{"formula": "bare TiN(100)", "case": "MoF6 adsorbed, 1.16 nm² cell", "xc": "rev-vdW-DF2//r2SCAN+rVV10", "remark": "not checked against measurements; a structure isn't fully relaxed", "adsorption energy of the intact molecule, negative when bound [eV]": -4.05}
{"formula": "amorphous SiO2 with 4.1 OH per nm²", "case": "tricarbonyl(cycloheptatriene)molybdenum adsorbed on a full inhibitor layer of acetic acid (bound by AcOH + OH* → C2H3O2* + H2O; 3.4 per nm²), less one molecule per cell,, 1.45 nm² cell", "xc": "r2SCAN+rVV10", "remark": "not checked against measurements; one patch of a glass that a learned potential made; the slab has a lower form", "adsorption energy of the intact molecule, negative when bound [eV]": -0.78}
{"formula": "bare W(110) surface", "case": "tricarbonyl(cycloheptatriene)molybdenum adsorbed on a full inhibitor layer of 3-hexyne (bound by hexyne → C6H9* + ½ H2; 3.4 per nm²), less one molecule per cell,, simulation cell cross-section 1.48 nm²", "xc": "optB88-vdW//r2SCAN+rVV10", "remark": "not checked against measurements; it binds more strongly between the inhibitors", "adsorption energy of the intact molecule, negative when bound [eV]": -0.86}
{"formula": "amorphous Si3N4 with 4.3 NH2 and 4.3 NH per nm²", "case": "(cyclopentadienyl)tris(dimethylamido)hafnium adsorbed on a full inhibitor layer of methanesulfonic acid (bound by MeSO3H + NH2* → CH3SO3* + NH3; 3.4 per nm²), less one molecule per cell,, 1.16 nm² cell", "xc": "ωB97M-V//r2SCAN+rVV10", "remark": "not checked against measurements; one patch of a glass that a learned potential made; the slab has a lower form", "adsorption energy of the intact molecule, negative when bound [eV]": -1.11}